Calculations on the gas-phase addition of H2S to MoO2Br2 to form MoO(OH)(SH)Br2 with CCSD(T)//ωB97X-D3(BJ) (remark: not checked against measurements) yield a heat of reaction ΔH at 298 K of 34.2 kJ mol⁻¹.

With PBE0-D3(BJ)//ωB97X-D3(BJ), we obtain for the gas-phase protolysis WH2Cp2 + CH3C(O)OH → WH2(CH3C(O)O)Cp + CpH (remark: the same calculation in ωB97M-V missed its lab check on transition metals' reaction enthalpies) a heat of reaction ΔH at 298 K of 143.4 kJ mol⁻¹.

Calculations on the gas-phase ligand-exchange reaction ScBr3 + TiCl4 → ScBr2Cl + TiBrCl3 with ωB97M-V//ωB97X-D3(BJ) (remark: not checked against measurements) yield a heat of reaction ΔH at 298 K of 1.1 kJ mol⁻¹, a Gibbs free energy of reaction at 100 °C and 1 bar of -6.9 kJ mol⁻¹, a Gibbs free energy of reaction at 200 °C and 1 bar of -8.9 kJ mol⁻¹, a Gibbs free energy of reaction at 300 °C and 1 bar of -11.0 kJ mol⁻¹ and a Gibbs free energy of reaction at 400 °C and 1 bar of -13.0 kJ mol⁻¹.

With CCSD(T)//ωB97X-D3(BJ), we obtain for the gas-phase formation of Ni(CH2CHCH2)(CH3S) and CH3CHCH2 from Ni(CH2CHCH2)2 and CH3SH by protonolysis (remark: the same calculation in ωB97M-V missed its lab check on transition metals' reaction enthalpies; a large T1 diagnostic) a heat of reaction ΔH at 298 K of 11.4 kJ mol⁻¹.

Calculations on the gas-phase addition MoO2Cl2 + HCOOH → MoO(HCOO)(OH)Cl2 with r2SCAN-D4//ωB97X-D3(BJ) (remark: not checked against measurements) yield a heat of reaction ΔH at 298 K of -10.8 kJ mol⁻¹.

With ωB97M-V//ωB97X-D3(BJ), we obtain for the gas-phase protolysis WCl5 + PH3 → W(PH2)Cl4 + HCl (remark: this method missed its lab check on transition metals' reaction enthalpies; strong spin-orbit coupling is left out) a heat of reaction ΔH at 298 K of 34.6 kJ mol⁻¹, a Gibbs free energy of reaction at 100 °C and 1 bar of 32.7 kJ mol⁻¹, a Gibbs free energy of reaction at 200 °C and 1 bar of 31.7 kJ mol⁻¹, a Gibbs free energy of reaction at 300 °C and 1 bar of 30.4 kJ mol⁻¹ and a Gibbs free energy of reaction at 400 °C and 1 bar of 28.9 kJ mol⁻¹.

Calculations on the gas-phase formation of Ga(NH2)3 and C2H6 from Ga(C2H5)(NH2)2 and NH3 by protonolysis with PW6B95-D3(BJ)//ωB97X-D3(BJ) yield a heat of reaction ΔH at 298 K of -45.8 kJ mol⁻¹.

Calculations on the gas-phase ligand-exchange reaction BBr3 + SiH(CH3)3 → BHBr2 + SiBr(CH3)3 with CCSD(T)//ωB97X-D3(BJ) (remark: not checked against measurements) yield a heat of reaction ΔH at 298 K of -47.8 kJ mol⁻¹.